Computed values

PBEsol predicts that CrNi8Re (space group P4/m) has an atomic volume of 11 Å³/atom.
AM05+SOC gives HfS4V (space group P2/m) a theoretical electronic band gap of 0.0 eV.
PBEsol gives spinel tin nitride a softest optical mode frequency at q = 0 (negative if unstable) of 99.93 1/cm, an average lattice thermal conductivity at 300 K of 39.96 W/m·K and an average κL at 300 K (isotopically pure) of 42.52 W/m·K.
PET-OMAD-S (machine-learned potential) predicts that CaINaTe (space group R3m) has an atomic volume of 33 Å³/atom.
PBEsol predicts that Ta6AlSi (space group Pm-3) has an average DOS within approximately ±0.2 eV of the Fermi level of 1.231 states/eV per atom.
LDA predicts that In2Ni3Te2 (space group R-3m) (remark: doubtful: it includes the strain energy of another functional's geometry) has an E_f of -0.1 eV per atom.
PBEsol gives At3Ga2 (space group I4_1/amd) (remark: doubtful: the k-mesh, or the interpolation on it, may be too coarse) an average DOS within approximately ±0.2 eV of the Fermi level of 0.137 states/eV per atom.
LDA gives TlCuS (space group P4/nmm) (on the lattice of TlCuSe) (remark: without LO-TO splitting) a highest-frequency Γ mode without LO–TO splitting of 269 1/cm.
BEEF-vdW gives In4GaAsSb4 (space group Imm2) (at 6 GPa) an atomic volume of 31 Å³/atom.
r2SCAN gives BeCd2Se3 (space group Cc) (remark: without LO-TO splitting) a highest-frequency Γ mode without LO–TO splitting of 464 1/cm.
GW (G0W0@r2SCAN) predicts that NaSrP (space group R-3m) has a theoretical electronic band gap of 1.8 eV.
PBEsol on HSE06 bands+SOC predicts that cubic antiperovskite Mg3NSb (at 5 GPa) has a one-third of the trace of the electron mobility tensor at 300 K of 452.8 cm2/V·s and a Tr(μh)/3 at T = 300 K of 288.5 cm2/V·s.
SevenNet-l3i5 (machine-learned potential) gives FLuO3Se (space group P2_1/m) an E_f of -2.5 eV per atom.
HSE06 gives MoNb3 (space group Immm) an E_f of -0.1 eV per atom.
optB88-vdW predicts that La4Pd3Pt3Y2 (space group I4/mmm) has an average DOS within approximately ±0.4 eV of the Fermi level of 0.797 states/eV per atom.
HSE06 gives Ag2BrF3Pd (space group Amm2) (remark: doubtful: it includes the strain energy of another functional's geometry) an E_f of -1.0 eV per atom.